Computed values

DFT (PBEsol) predicts that Mo2Co3Pd3 (space group Pmmm) has a volume per atom of 12.9 Å^3/atom. PBE+D3 predicts that Cs2CuInBr6 (space group I4/mmm) (ε_biax = +0.75% in the (110) plane) (remark: doubtful) has a hole effective mass (harmonic mean over directions) of 1.016 m_e. SevenNet-l3i5 (machine-learned potential) gives Pb2SnRuO6 (space group P4/mmm) (remark: without LO-TO splitting) a highest Γ-point phonon frequency of 711 1/cm. DFT (PBEsol) gives ordered Sn0.2Si0.8C (space group P3m1) a theoretical band gap of 0.50 eV. optB88-vdW predicts that W2VCrN4 (space group Pmm2) has a theoretical band gap of 0.00 eV. r2SCAN meta-GGA predicts that MoO2Br2 (space group Cc) (+4.5% shear strain between [001] and [010]) has a hole effective mass (harmonic mean over directions) of 1.420 m_e. DFT (PBEsol) gives CoNiGeSi (space group Pmm2) a volume per atom of 11.8 Å^3/atom. DFT (PBE) predicts that Yb3SnO (space group Pm-3m) has an average DOS within approximately ±0.2 eV of the Fermi level of 0.647 states/eV per atom, a Hill shear modulus of 46.08 GPa, an E_Hill of 110.6 GPa, a stiffness matrix element C11 of 119.4 GPa, a stiffness matrix element C12 of 32.38 GPa and a stiffness matrix element C44 of 47.87 GPa. DFT (PBE) predicts that ordered Ga0.5Al0.5N (space group R3m) has a CBM effective mass of 0.22 m_e. PBE+D4 gives KBiO2 (space group R-3m) a Debye temperature from elastic wave velocities of 310.2 K. DFT (PBE) gives Ga2AsN (space group R3m) a volume per atom of 17.4 Å^3/atom. PET-OMat-S (machine-learned potential) predicts that ordered Ga0.75Al0.25As (space group P-4m2) (ε_biax = -1% in the (001) plane) has a strain energy per atom of 1.562 meV per atom and a mean in-plane stress σ∥ (positive = tensile) of -1.066 GPa.